DFT results

Compound  System  Method  Remark  Result
amorphous Si3N4 with 4.3 NH2 and 4.3 NH per nm², carrying the product of N-H* + Mo(NtBu)2(NMe2)2 → N-Mo(NtBu)2(NMe2)* + HNMe2  reaction Mo(NtBu)2(NMe2)* + H2 → MoH(NtBu)2* + HNMe2, lateral cell area: 2.33 nm²  r²SCAN+rVV10  one patch of a glass that a learned potential made; the reference surface relaxed to a lower form; the slab has a lower form  H–N separation at the saddle point for the bond that forms 1.41 Å; Mo–H separation at the saddle point for the bond that forms 2.00 Å; transition-state distance of the cleaved H-H bond 0.95 Å; dTS(Mo–N) of the bond cleaved in the reaction 2.16 Å; lower bound on the magnitude of the imaginary vibrational frequency at the transition state 1132 1/cm; ZPE correction to the transition-state energy, relative to the separated reactants 0.12 eV
α-cristobalite SiO2(101) with 4.9 Q3 silanols (single Si-OH) per nm²  reaction O-Hf(NEt2)3* + NH3 → O-Hf(NH2)(NEt2)2* + HNEt2 (co-reactant's ligand exchange; following O-H* + Hf(NEt2)4 → O-Hf(NEt2)3* + HNEt2; the grafted Hf is bonded to one O and one OH of the surface), 1.63 nm² slab cell  r²SCAN+rVV10  -  R(H-N) in the transition-state geometry, new bond 1.31 Å; R(Hf-N) in the transition-state geometry, new bond 2.29 Å; TS bond length of the N–H bond that is cleaved 1.31 Å; TS bond length of the Hf–N bond that is cleaved 2.24 Å; lower bound on the magnitude of the imaginary frequency at the transition state 1262 1/cm